Calculated properties

With BLYP+D3, we obtain for C28H24N2O4S4 (P-1, No. 2) (remark: doubtful: it includes the strain energy of another functional's geometry) a formation energy per atom of -0.2 eV per atom. With r²SCAN, we obtain for Au2Cu (Cmcm, No. 63) (-1% (001) biaxial strain) a density of electronic states g(E) within roughly 0.2 eV on either side of the Fermi level of 0.251 states/eV per atom, an E_strained − E_unstrained of 1.608 meV per atom and a ⟨σ∥⟩ (tension positive) of -1.544 GPa. Calculations on silicon tetrachloride (I-43m, No. 217) (at 1.5 GPa) with HSE06+BSE yield a median ħω of optical transitions of 9.784 eV. Calculations on Y3NiIn5 (P-62m, No. 189) with MACE-MPA-0 (machine-learned potential) yield a shear modulus (VRH average) of 33.39 GPa, a Hill Young's modulus EH of 85.04 GPa, a C11 of 101.0 GPa, a C12 of 37.53 GPa, a C13 of 52.02 GPa and a C33 of 78.74 GPa. Calculations on carbon dioxide (Pbcn, No. 60) with SCAN+rVV10 yield an electron effective mass of 0.71 m_e. With r²SCAN, we obtain for ZrIrCo (Imma) a distance from cobalt to the furthest atom in its first coordination sphere of 2.515 Å. With r²SCAN, we obtain for Al4W2Mo3 (P-3m1, No. 164) a crystal density of 9.232 g/cm³, a mean nearest-neighbour distance of 2.607 Å, a lattice constant a of 4.454 Å, a cell length c of 7.993 Å and a ⟨dNN⟩ (Al site, 14-fold coordination) of 2.887 Å. Calculations on Sr2Li2STeF2 (P4mm, No. 99) with DFT-LDA yield a harmonic average of the effective mass of holes over crystal directions of 0.675 m_e. With GGA-PBEsol, we obtain for Zn2Sr (Fd-3m, No. 227) a density of electronic states g(E) within roughly 0.2 eV on either side of the Fermi level of 0.705 states/eV per atom. Calculations on hexagonal tungsten carbide (P-6m2, No. 187) (-2.4% [1-100] uniaxial strain) with HSE yield a density of electronic states g(E) within roughly 0.2 eV on either side of the Fermi level of 0.082 states/eV per atom, an E_strained − E_unstrained of 13.93 meV per atom and an applied uniaxial stress (σ > 0 for tension) of -18.21 GPa. With MACE-MPA-0+D3(BJ) (machine-learned potential), we obtain for Ga7AlSe5S3 (P3m1, No. 156) an average volume per atom of 24 A^3/atom. Calculations on YNiIn (P-62m, No. 189) (+2% (10-10) biaxial strain) with SevenNet-l3i5 (machine-learned potential) yield an E_strained − E_unstrained of 4.125 meV per atom and a ⟨σ∥⟩ (tension positive) of 1.584 GPa. With evGW0@r2SCAN, we obtain for MgZn3STe3 (Amm2, No. 38) (-1% [100] uniaxial strain) a calculated energy gap of 1.8 eV. With rVV10, we obtain for V2PdAuNi8 (P-4m2, No. 115) (remark: doubtful: it includes the strain energy of another functional's geometry) a formation energy per atom of -0.1 eV per atom. Calculations on Mg2Sc2Nb (I4/mmm, No. 139) with PET-MAD-S 1.6 (machine-learned potential) yield a formation energy per atom of 0.0 eV per atom. Calculations on C6H8N2 (P21/c, No. 14) (at 6 GPa) with TASK yield a calculated lowest direct bandgap of 2.868 eV. Experimentally, TiO2 (I41/amd) has a band gap of 3.2 eV (anatase, bulk). Calculations on anatase TiO2 (I41/amd) with DFT-LDA yield a calculated energy gap of 2.1 eV. Calculations on Cu2MgGeS2Te2 (C2, No. 5) with SevenNet-l3i5 (machine-learned potential) yield a shear modulus (VRH average) of 16.80 GPa, a Hill Young's modulus EH of 46.02 GPa, a ν_VRH of 0.369, a speed of sound (longitudinal, polycrystalline) of 4.165 km s⁻¹, a transverse sound velocity vt of the polycrystalline aggregate of 1.896 km s⁻¹ and a θD from elastic constants of 220.2 K. With SCAN0, we obtain for CsK2Cr3Te6 (C2/m, No. 12) (FM state) a calculated energy gap of 1.4 eV. With PBEsol+SOC, we obtain for Ce2CN2O2 (P-3m1, No. 164) (in the Sm2CN2O2 lattice) a total magnetic moment per atom of 0.3 μ_B/atom. With revPBE0, we obtain for Ca2LaScCu2Se6 (Pm, No. 6) a calculated lowest direct bandgap of 2.099 eV. Calculations on Ni2AgCu6Sn3 (Imm2, No. 44) (at 20 GPa) with SG4 yield a density of electronic states g(E) within roughly 0.4 eV on either side of the Fermi level of 0.356 states/eV per atom. With PET-MAD-S 1.6 (machine-learned potential), we obtain for SrCaIrRh3 (R3m, No. 160) (biaxially strained by +3% in the (11-20) plane, cell otherwise fixed) an E_strained − E_unstrained of 28.63 meV per atom and a ⟨σ∥⟩ (tension positive) of 7.629 GPa. With PBE0, we obtain for FeTa2O6 (P42/mnm) a calculated energy gap of 3.2 eV. Calculations on Zr2Ir2SnAl (P-6m2, No. 187) with AM05 yield an average volume per atom of 17 A^3/atom. With GGA-PBEsol, we obtain for Co2Cu3NiAl6 (Pm, No. 6) a formation energy per atom of -0.4 eV per atom. With AM05, we obtain for CdMoF6 (R-3, No. 148) (+1.6% (0001) biaxial strain) a total magnetic moment per atom of 0.2 μ_B/atom. Calculations on Co3Cu (P-6m2, No. 187) (biaxially strained by +1.6% in the (0001) plane, cell otherwise fixed) with GGA-PBEsol yield a mean nearest-neighbour distance of 2.443 Å, a minimum first-shell distance around Cu of 2.501 Å and a distance from copper to the furthest atom in its first coordination sphere of 2.543 Å. Calculations on Ta2V2C3 (R3m, No. 160) with GGA-PBEsol yield a density of electronic states g(E) within roughly 0.2 eV on either side of the Fermi level of 0.467 states/eV per atom. Calculations on InGaAs2 (P3m1, No. 156) (+1.6% (10-10) biaxial strain) with GFN1-xTB (tight binding) yield an E_strained − E_unstrained of 4.055 meV per atom and a ⟨σ∥⟩ (tension positive) of 1.609 GPa. With HSE, we obtain for Ti6ZnGa (Pm-3) (remark: doubtful: it includes the strain energy of another functional's geometry) a formation energy per atom of -0.2 eV per atom. Calculations on HoTlSe2 (R-3m, No. 166) with HSE yield a total magnetic moment per atom of 1.0 μ_B/atom.